Within OFR2, CrHfN4Ti2 (space group R3m, rhombohedral) (at 4 GPa) is found to have a density of states N(E) averaged over approximately E_F ± 0.2 eV of 0.312 states/eV per atom, a spin polarisation of the electronic states near the Fermi level of -22.78 % and a largest atomic spin magnetic moment of 2.254 μ_B.

Within LDA, Co6FeSb (space group P4/mmm, tetragonal) is found to have a density of states N(E) averaged over approximately E_F ± 0.2 eV of 1.682 states/eV per atom, a spin polarisation of the electronic states near the Fermi level of -20.29 % and a largest atomic spin magnetic moment of 2.179 μ_B.

Within LDA, AsIn3N2 (space group I-4m2, tetragonal) is found to have a density of states N(E) averaged over approximately E_F ± 0.2 eV of 0.162 states/eV per atom, a G_VRH of 29.26 GPa, an aggregate Young's modulus Y (VRH) of 79.98 GPa, an elastic stiffness constant C11 of 143.8 GPa, an elastic stiffness constant C12 of 77.67 GPa and an elastic stiffness constant C13 of 88.10 GPa.

Ti3Te (space group Pm-3n) (+2% uniaxial strain along [001]) was studied in MS-PBEl, where its density of states N(E) averaged over approximately E_F ± 0.2 eV equals 1.453 states/eV per atom, its elastic strain energy equals 3.872 meV per atom and its σ_uniaxial (tensile > 0) equals 3.547 GPa.

TaNi6Si (space group P4/mmm) (on the lattice of TaNi6Ga) was studied in r2SCAN-L, where its density of states N(E) averaged over approximately E_F ± 0.2 eV equals 0.540 states/eV per atom.

Hf4TiAl3 (space group Fmmm) was studied in HSE, where its density of states N(E) averaged over approximately E_F ± 0.2 eV equals 0.611 states/eV per atom.

Cd5Cu (space group P4/mmm, tetragonal) was studied in GGA-PBEsol, where its density of states N(E) averaged over approximately E_F ± 0.2 eV equals 0.359 states/eV per atom.

nickel trifluoride (NiF3) (space group Pm-3m, cubic) was studied in r²SCAN, where its density of states N(E) averaged over approximately E_F ± 0.2 eV equals 0.153 states/eV per atom, its average band velocity magnitude at E_F equals 5.268 10⁵ m/s, its G_VRH equals 61.05 GPa, its aggregate Young's modulus Y (VRH) equals 156.3 GPa, its elastic stiffness constant C11 equals 291.7 GPa and its elastic stiffness constant C12 equals 32.28 GPa.

Mn3Ge (space group Pm-3m) (spins parallel) was studied in HSE, where its density of states N(E) averaged over approximately E_F ± 0.2 eV equals 0.338 states/eV per atom, its spin polarisation of the electronic states near the Fermi level equals -44.19 % and its largest atomic spin magnetic moment equals 3.256 μ_B. In experiments on Mn3Ge (D0_19, P63/mmc), the ordered moment is 2.4 μB (for Mn, 77 K, composition Mn3.4Ge).

Within GGA-PBEsol, Al2CSc4SiZr2 (space group I4/mmm, tetragonal) (-3.6% uniaxial strain along [100], other dimensions held) is found to have a density of states N(E) averaged over approximately E_F ± 0.2 eV of 0.464 states/eV per atom, an elastic strain energy of 14.51 meV per atom and a σ_uniaxial (tensile > 0) of -6.454 GPa.

Ca2Ge3MgPt4 (space group P-4m2, tetragonal) (-2% biaxial strain in the (110) plane) was studied in HSE, where its density of states N(E) averaged over approximately E_F ± 0.2 eV equals 0.383 states/eV per atom.

Within rVV10, PbSi8C (space group R3m) (remark: doubtful) is found to have a density of states N(E) averaged over approximately E_F ± 0.2 eV of 0.124 states/eV per atom.

Within GGA-PBEsol, AlGaLaZn2 (space group Imm2, orthorhombic) (at 4 GPa) is found to have a density of states N(E) averaged over approximately E_F ± 0.2 eV of 0.283 states/eV per atom.

CdGaMn2 (space group P4/mmm, tetragonal) was studied in LDA, where its density of states N(E) averaged over approximately E_F ± 0.2 eV equals 0.552 states/eV per atom, its average band velocity magnitude at E_F equals 3.481 10⁵ m/s, its spin polarisation of the electronic states near the Fermi level equals -35.96 %, its largest atomic spin magnetic moment equals 2.522 μ_B, its magnetocrystalline anisotropy energy (MAE, easy axis positive) equals 0.238 meV per atom and its volumetric magnetocrystalline anisotropy K_mc (positive for easy axis, negative for easy plane) equals 2.771 MJ/m³.

AsAuSr (space group P-6m2, hexagonal) (+2.4% biaxial strain in the (0001) plane) was studied in v2-sregTM, where its density of states N(E) averaged over approximately E_F ± 0.2 eV equals 0.040 states/eV per atom.

Within HSE, Fe2PtPdNi4 (space group P4/mmm) is found to have a density of states N(E) averaged over approximately E_F ± 0.2 eV of 0.259 states/eV per atom, a spin polarisation of the electronic states near the Fermi level of -49.51 % and a largest atomic spin magnetic moment of 3.615 μ_B.

Within HSE, Au4Mg3Ta (space group P4/mmm, tetragonal) is found to have a density of states N(E) averaged over approximately E_F ± 0.2 eV of 0.348 states/eV per atom.

Hg2Te3Zn (space group Immm, orthorhombic) was studied in AM05, where its density of states N(E) averaged over approximately E_F ± 0.2 eV equals 0.557 states/eV per atom.

Co2Ga2Ge (space group P-3m1) was studied in r²SCAN, where its density of states N(E) averaged over approximately E_F ± 0.2 eV equals 0.632 states/eV per atom.

Cu2Pt2Zn (space group R-3m, rhombohedral) was studied in HSE, where its density of states N(E) averaged over approximately E_F ± 0.2 eV equals 0.303 states/eV per atom.

Cu2Nb (space group I4/mmm, tetragonal) was studied in SG4, where its density of states N(E) averaged over approximately E_F ± 0.2 eV equals 0.702 states/eV per atom, its average band velocity magnitude at E_F equals 5.706 10⁵ m/s, its G_VRH equals 60.95 GPa, its aggregate Young's modulus Y (VRH) equals 163.6 GPa, its elastic stiffness constant C11 equals 241.3 GPa and its elastic stiffness constant C12 equals 131.6 GPa.

Within GGA-PBEsol, LuMgSn2 (space group P4/nmm, tetragonal) is found to have a density of states N(E) averaged over approximately E_F ± 0.2 eV of 0.491 states/eV per atom, a G_VRH of 35.21 GPa, an aggregate Young's modulus Y (VRH) of 88.76 GPa, an elastic stiffness constant C11 of 95.88 GPa, an elastic stiffness constant C12 of 61.95 GPa and an elastic stiffness constant C13 of 36.98 GPa.

IrNi5 (space group P-62m, hexagonal) (at 16 GPa) was studied in v2-sregTM, where its density of states N(E) averaged over approximately E_F ± 0.2 eV equals 1.366 states/eV per atom, its spin polarisation of the electronic states near the Fermi level equals -54.43 % and its largest atomic spin magnetic moment equals 0.714 μ_B.

Co3BSn (space group Pm-3m) (+0.75% shear strain between [001] and [110]) was studied in r²SCAN, where its density of states N(E) averaged over approximately E_F ± 0.2 eV equals 0.681 states/eV per atom, its elastic strain energy equals 0.139 meV per atom and its shear stress equals 0.523 GPa.

Nb2Al (space group I4/mmm) (on the lattice of Nb2In) was studied in GGA-PBEsol, where its density of states N(E) averaged over approximately E_F ± 0.2 eV equals 1.089 states/eV per atom, its average band velocity magnitude at E_F equals 2.886 10⁵ m/s, its G_VRH equals 40.44 GPa, its aggregate Young's modulus Y (VRH) equals 106.3 GPa, its elastic stiffness constant C11 equals 147.6 GPa and its elastic stiffness constant C12 equals 114.6 GPa.

Within MS2, AuInNi2 (space group F-43m, cubic) is found to have a density of states N(E) averaged over approximately E_F ± 0.2 eV of 0.663 states/eV per atom and an average band velocity magnitude at E_F of 5.249 10⁵ m/s.

Within r2SCAN+SOC, FeNiPt2 (space group P2/m, monoclinic) is found to have a density of states N(E) averaged over approximately E_F ± 0.2 eV of 0.698 states/eV per atom, a largest atomic spin magnetic moment of 3.240 μ_B and a max. abs. orbital moment on a single atom of 0.068 μ_B.

Within r²SCAN, Al5Co2Ni (space group I4mm, tetragonal) (+2.4% uniaxial strain along [100], other dimensions held) is found to have a density of states N(E) averaged over approximately E_F ± 0.2 eV of 0.507 states/eV per atom, an elastic strain energy of 5.953 meV per atom and a σ_uniaxial (tensile > 0) of 6.498 GPa.

Within HSE, NbRu2Al3 (space group P4/mmm) (+2.25% shear strain between [001] and [100]) is found to have a density of states N(E) averaged over approximately E_F ± 0.2 eV of 0.329 states/eV per atom.

Within WC, Y3C (space group R-3m) is found to have a density of states N(E) averaged over approximately E_F ± 0.2 eV of 1.147 states/eV per atom and an average band velocity magnitude at E_F of 1.838 10⁵ m/s.

neptunium (Np) (space group P4/nmm, tetragonal) (+1.2% biaxial strain in the (001) plane) was studied in SOGGA11, where its density of states N(E) averaged over approximately E_F ± 0.2 eV equals 2.110 states/eV per atom, its average band velocity magnitude at E_F equals 2.112 10⁵ m/s, its elastic strain energy equals 8.881 meV per atom and its mean in-plane normal stress in the tension-positive convention equals 6.187 GPa.

As2SrTl2 (space group R-3m, rhombohedral) was studied in LDA, where its density of states N(E) averaged over approximately E_F ± 0.2 eV equals 0.072 states/eV per atom.